Computed values

sanbornite (BaSi2O5) was studied in DFT (r2SCAN), where its compression modulus equals 38 GPa.